Simulation summary

We ran LDA on Zn3Mg3SSe5 (Cm) and found that its mean electron mass is 0.14 electron masses.
When SnSi4Ge5 (R3m) (under biaxial strain of -3% in the (0001) plane, other dimensions fixed) is calculated with GGA-PBE, the mean distance to the nearest neighbour is 2.407 Å, the shortest distance from Sn to its first shell of neighbours is 2.535 Å and the longest distance from Sn to its first shell of neighbours is 2.636 Å.
We ran GGA-PBE on Pb6S5Se (C2/m) and found that its calculated smallest direct gap is 0.469 eV.
We ran GGA-PBE on Ti3SrBa2O9 (P3m1) (-2% uniaxial strain parallel to [1-100]) and found that its volume is 13.0 Å³ per atom.
When WGeO4 (Pnna) is calculated with HSE06@PBE, the calculated band gap is 2.35 eV.
We ran r²SCAN on Ni3FeB4 (Pm) and found that its density of states at the Fermi level is 0.339 states/eV per atom, its spin polarisation near the Fermi level is -21.07 % and its largest spin moment on one atom is 1.640 μB.
When NaBr2F (P4/mmm) is calculated with GGA-PBEsol (remark: doubtful), the mean electronic relative permittivity is 3.888 and the long-wavelength refractive index (mean over directions) is 1.972.
When Zn4CdMgO6 (P2/m) (+0.8% (001) biaxial strain) is calculated with GGA-PBE, the mean electron mass is 0.17 electron masses.